1. freestanding HfO2 membrane with (110) faces and 8 cation layers, derived from the polar oIII polymorph (Pca2_1), polar axis c, at +3% biaxial strain, bare: r2SCAN on r2SCAN+rVV10 geometries (remark: not checked against measurements) γ_surf (mean of both faces, relative to the equally strained crystal) 1.66 J/m², total energy minus that of the strain-free bulk P21/c structure 629.4 meV per cation, bulk energy change from the unstrained monoclinic (P21/c) phase to the parent crystal at the slab's strain 127.9 meV per cation, magnitude of the vacuum-level offset between the two faces 0.00 eV
2. isolated slab with 6 metal-atom layers built from bulk antipolar Pbca ZrO2 in the (100) orientation, indexed on a 10.1 × 5.3 × 5.1 Å cell, at -1.5% biaxial strain, bare: one-shot HSE06 on r2SCAN+rVV10 orbitals and geometries (remark: not checked against measurements) γ_surf (mean of both faces, relative to the equally strained crystal) 1.84 J/m², total energy minus that of the strain-free bulk P21/c structure 566.3 meV per cation, bulk energy change from the unstrained monoclinic (P21/c) phase to the parent crystal at the slab's strain 70.3 meV per cation
3. freestanding Hf0.5Zr0.5O2 membrane with (101) faces and 8 cation layers, derived from the polar oIII polymorph (Pca2_1), polar axis c, Hf and Zr in alternate planes, with 1 × (Cl⁻ added on the positive face and H⁺ added on the negative face) per 37 Å² cell: LDA on r2SCAN+rVV10 geometries (remark: not checked against measurements) γ_surf (mean of both faces, relative to the crystal and free HCl at 0 K) 1.27 J/m², relative energy ΔE taking the bulk m-phase (P21/c) and isolated HCl at 0 K as zero 409.1 meV per cation, total energy of the corresponding bulk phase relative to the bulk m-phase (P21/c) 43.3 meV per cation, HCl adsorption energy per pair of charges placed on the faces, relative to the clean slab (negative if exothermic) -3.592 eV